First-principles data

## BaCaCdSb<sub>2</sub> (Cmc2<sub>1</sub>), neutral Ba-site vacancy, cell size N<sub>atoms</sub> = 30
r2SCAN results
average displacement of first-nearest-neighbor atoms away from the defect site: 0.021 Å
maximum host-atom displacement: 0.255 Å

## ordered NiGe<sub>0.5</sub>Si<sub>0.5</sub>(001) (P2<sub>1</sub>/m), 17.0 Å thick film
PBEsol results
DOS near E<sub>F</sub> (about ±0.2 eV): 0.350 states/eV per atom

## Hf2ZrAl (P4/mmm)
r²SCAN-L results
DOS near E<sub>F</sub> (about ±0.4 eV): 0.835 states/eV per atom

## thallium tetracyanoborate (C2/c), Ge substitutional on C, 1 of 16 replaced
r2SCAN results
substitution energy E<sub>sub</sub>: 2.6 eV

## As<sub>2</sub>Pd<sub>7</sub>Sc(100) (I4/mmm), 6.0 Å thick film
r²SCAN+D3(BJ) results
workfunction: 4.4 eV

## AlB2-type manganese diboride (P6/mmm)
r2SCAN results
unit-cell edge length a: 3.008 Å
cell length c: 3.027 Å
lab value: a = 3.009, c = 3.039 Å

## Co2PtNiCu4 (P3m1)
PBEsol results
remark: without LO-TO splitting
maximum zone-center phonon frequency (no LO-TO splitting): 282 cm^-1

## CoPdV<sub>2</sub> (P4/mmm)
r²SCAN+rVV10 results
atomic volume: 13 Å³ per atom

## ST12 germanium(100), film thickness: 5.9 Å, termination: H
r2SCAN results
distance between the slab's top and bottom atomic planes, not counting H: 5.002 Å
closest contact distance among atoms other than hydrogen: 2.448 Å

## I<sub>6</sub>KMnSb(11-20) (P312), 7.6 Å thick film
PBEsol results
VBM depth below vacuum: 5.9 eV

## Ag<sub>8</sub>AuPt<sub>2</sub>(100) (C2/m), 7.0 Å thick film
r2SCAN results
remark: doubtful
DOS near E<sub>F</sub> (about ±0.2 eV): 0.314 states/eV per atom

## CdFRaSb (P4/nmm), neutral Cd-site vacancy, cell size N<sub>atoms</sub> = 32
r²SCAN+rVV10 results
computed largest E<sub>g</sub> near the Fermi energy: 0.690 eV
computed energy gap between occupied and unoccupied states: 0.000 eV

## rhombohedral barium bismuthate (R-3), K substitutional on Bi (site 2 of 2), 1 of 8 replaced
r2SCAN results
substitution energy E<sub>sub</sub>: 0.8 eV

## Sc<sub>2</sub>Zn(100) (I4/mmm), 9.8 Å thick film
HISS results
DOS near E<sub>F</sub> (about ±0.2 eV): 0.678 states/eV per atom

## Ag<sub>2</sub>O<sub>4</sub>P (Fddd)
r2SCAN results
remark: doubtful: it relaxed to a cell whose proportions differ from the given one's by over 8%; without LO-TO splitting
maximum zone-center phonon frequency (no LO-TO splitting): 974 cm^-1

## Se<sub>4</sub>Ta (C2/c)
PBEsol results
DOS near E<sub>F</sub> (about ±0.4 eV): 0.271 states/eV per atom

## CoGePt (P3m1)
HSE12s results
total magnetic moment per atom: 0.6 μB per atom

## Ag<sub>6</sub>InSb (I4/mmm)
MS-PBEl results
computed bandgap: 0.0 eV

## Al<sub>8</sub>HfSc<sub>3</sub> (Cm), neutral Hf-on-Sc antisite defect (next to 12 Al and 4 Sc), 36-atom cell, μ<sub>i</sub> = μ<sub>i</sub>(pure element)
SevenNet-0 (machine-learned potential) results
defect formation enthalpy ΔH<sub>f</sub>: 0.2 eV

## ClO<sub>3</sub>ScSr<sub>2</sub> (P4/nmm), neutral Cu interstitial, 28-atom cell, μ<sub>i</sub> = μ<sub>i</sub>(pure element)
r2SCAN results
defect formation enthalpy ΔH<sub>f</sub>: 4.3 eV

## Cl<sub>2</sub>GeY<sub>2</sub> (R-3m), sheet, 1-layer
rVV10 results
remark: doubtful: the gap is so narrow that the bands may be crossed or inverted
computed lowest direct bandgap: 0.547 eV

## TiMnPd6Zn8 (I4/mmm)
r2SCAN results
remark: doubtful
density: 9.211 g/cm3
nearest-neighbor distance averaged over all atoms: 2.632 Å
unit-cell edge length a: 4.329 Å
cell length c: 24.32 Å
mean bond length at the Mn site for 14-fold coordination: 2.860 Å
mean bond length at the Ti site for 14-fold coordination: 2.860 Å

## AlGaSe<sub>3</sub>TeZn (P1)
DD-r²SCANH results
computed largest E<sub>g</sub> near the Fermi energy: 2.974 eV
computed energy gap between occupied and unoccupied states: 2.974 eV

## ordered TiGe<sub>0.5</sub>Si<sub>1.5</sub>(110) (Pmm2), 9.0 Å thick film
HSE06 results
computed bandgap: 0.0 eV